First-principles data

Na1 O7 P2 Y1 (P21), Ge on the P site (site 1 of 2), sublattice concentration 1/8 / DFT-HSE06 / substitution energy E_sub 5.74 eV
Cd1 S4 Se1 Zn4 (I-4m2), I on the Se site, sublattice concentration 1/5 / DFT-PBEsol / substitution energy E_sub 1.70 eV